zirconium trialuminide (No. 139), aluminum atoms randomly occupying zirconium lattice sites, Al3Zr-type structure, defects on 48% of Zr positions, 12.0 per 100 lattice sites overall; DFT-PBEsol; typical dNN(Zr–Zr): 3.94 Å; typical shortest Zr–Al distance for each Zr atom: 2.81 Å; typical dNN(Al–Al): 2.80 Å